orthorhombic Ti2AgB2 (Cmmm, No. 65) by PBEsol -> Debye temperature derived from elastic moduli 596.4 K
hexagonal LaAu3Cu2 (P6/mmm, No. 191) by MACE-MPA-0 (machine-learned potential) -> formation energy per atom -0.37 eV/atom
tetragonal CsMg4P2As (P4/mmm, No. 123) by optB88-vdW -> orientationally averaged effective hole mass (harmonic average) 0.646 mₑ
hexagonal ZrAgIn (P63/mmc, No. 194) by r2SCAN -> calculated band gap 0.00 eV
Mg4BeSe2Te3 (Imm2) by HSEsol (remark: without LO-TO splitting) -> highest Γ-point phonon frequency 463 cm-1
AgCd2InS4 (I-42m), at 6 GPa by PBE0 (remark: without LO-TO splitting) -> highest Γ-point phonon frequency 350 cm-1
KAgAu2Se2 (C2/m) by r2SCAN -> average distance from the K site to its 18 nearest neighbors 3.934 Å
rhombohedral Sc2InN (R-3m, No. 166) by HISS -> calculated band gap 0.00 eV